DFT results

We ran r2SCAN on Ti₂TaMo₃ [Pm] and found that its volume is 16 Å³ per atom.

We ran PBEsol on CaLaRu₄P₄ [Cmmm] (remark: doubtful: it relaxed to a cell whose proportions differ from the given one's by over 8%) and found that its DOS within ~0.4 eV of EF is 0.368 states/eV per atom, its Voigt–Reuss–Hill shear modulus is 87.52 GPa, its Hill-averaged Young's modulus is 212.5 GPa, its highest Γ-point phonon frequency of the simulation cell is 401.3 cm^-1, its excess enthalpy over a mechanical mixture of I4/mmm CaRu₂P₂ and I4/mmm LaRu₂P₂ is 4.314 meV atom⁻¹ and its ν_VRH is 0.214.